Computed values

We ran DFT (r2SCAN) on orthorhombic FeSb₄ in C222₁ and found that its theoretical Eg^dir (with SOC) is 0.57 eV.

When trigonal Br₆KTlZr in P3̄1c is calculated with r2SCAN+rVV10, the theoretical Eg^dir (with SOC) is 2.95 eV.

When triclinic C₈H₆O₆Pb in P1̄ is calculated with r2SCAN+rVV10, the theoretical Eg^dir (with SOC) is 2.98 eV.

We ran r2SCAN+rVV10 on monoclinic InSb₃Se₆ in P2₁/m and found that its theoretical Eg^dir (with SOC) is 0.34 eV.

When orthorhombic CsF₆PbRh in Imma is calculated with DFT (r2SCAN), the theoretical Eg^dir (with SOC) is 1.31 eV.

We ran r2SCAN+rVV10 on K3Sr3GaSb4 in P63mc and found that its theoretical Eg^dir (with SOC) is 0.55 eV.

We ran DFT (r2SCAN) on rhombohedral K₂O₆PbTe in R3 and found that its theoretical Eg^dir (with SOC) is 2.26 eV.

When tetragonal Bi₃HSr₅ in I4/mcm is calculated with r2SCAN+rVV10, the theoretical Eg^dir (with SOC) is 0.90 eV.

We ran r2SCAN+rVV10 on monoclinic BeI₃Rb in C2/m and found that its theoretical Eg^dir (with SOC) is 4.27 eV.

When weberite O₇Pb₂Sb₂ in Ima2 is calculated with DFT (r2SCAN), the theoretical Eg^dir (with SOC) is 2.54 eV.

When monoclinic C₁₈H₂₂Cl₄N₁₀O₃Re₂ in C2/m is calculated with r2SCAN+rVV10, the theoretical Eg^dir (with SOC) is 1.42 eV.

We ran DFT (r2SCAN) on cubic Cu₄SnSr in F4̄3m and found that its theoretical Eg^dir (with SOC) is 0.87 eV.

When tetragonal LaO₈PaSi₂ in I4̄m2 is calculated with DFT (r2SCAN), the theoretical Eg^dir (with SOC) is 2.99 eV.

When triclinic C₁₂H₃₀N₈O₆Pt in P1̄ is calculated with r2SCAN+rVV10, the theoretical Eg^dir (with SOC) is 2.70 eV.

When tetragonal BeCdTe₂ in P4̄m2 is calculated with r2SCAN+rVV10, the theoretical Eg^dir (with SOC) is 1.86 eV.

We ran DFT (r2SCAN) on tetragonal Ba₃O₁₅Ta₄Ti in P4/mbm and found that its theoretical Eg^dir (with SOC) is 2.79 eV.

When monoclinic MgN₃PaSr in P2₁/m is calculated with DFT (r2SCAN), the theoretical Eg^dir (with SOC) is 2.11 eV.

When tetragonal Ba₈BrSb₅ in I4̄ is calculated with r2SCAN+rVV10, the theoretical Eg^dir (with SOC) is 1.03 eV.

When rhombohedral HPRa in R3m is calculated with r2SCAN+rVV10, the theoretical Eg^dir (with SOC) is 1.28 eV.

We ran DFT (r2SCAN) on monoclinic O₇Pb₂Te₂ in Cm and found that its theoretical Eg^dir (with SOC) is 2.75 eV.

We ran DFT (r2SCAN) on Li5Hf2F13 in C2/m and found that its theoretical Eg^dir (with SOC) is 7.69 eV.

We ran r2SCAN+rVV10 on hexagonal ordered Cs₂KSb₀.₅As₀.₅ in P6̄m2 and found that its theoretical Eg^dir (with SOC) is 0.51 eV.

We ran r2SCAN+rVV10 on cubic Mg₃Sb₂ in Ia3̄ and found that its theoretical Eg^dir (with SOC) is 1.36 eV.

We ran r2SCAN+rVV10 on orthorhombic FI₃PdRb₂ in Amm2 and found that its theoretical Eg^dir (with SOC) is 0.78 eV.

When monoclinic HRb₂SbSn in P2₁/m is calculated with r2SCAN+rVV10, the theoretical Eg^dir (with SOC) is 0.64 eV.

We ran r2SCAN+rVV10 on LiTl3Ce2S6 in C2/m and found that its theoretical Eg^dir (with SOC) is 0.78 eV.

When Na3TlIn2Br6 in C2/m is calculated with r2SCAN+rVV10, the theoretical Eg^dir (with SOC) is 2.70 eV.

When monoclinic Cl₆KSn₂Tl in C2/c is calculated with r2SCAN+rVV10, the theoretical Eg^dir (with SOC) is 3.19 eV.

When orthorhombic CeCuKTe₃ in Cmcm is calculated with r2SCAN+rVV10, the theoretical Eg^dir (with SOC) is 0.49 eV.

When trigonal Cs₃S₈TlW₂ in P3̄m1 is calculated with r2SCAN+rVV10, the theoretical Eg^dir (with SOC) is 1.98 eV.

When tetragonal BrLaO₅Te₂ in I4/mmm is calculated with r2SCAN+rVV10, the theoretical Eg^dir (with SOC) is 2.78 eV.

We ran r2SCAN+rVV10 on Pt(NH3)4Cl2·4NH3 in P21/c and found that its theoretical Eg^dir (with SOC) is 4.05 eV.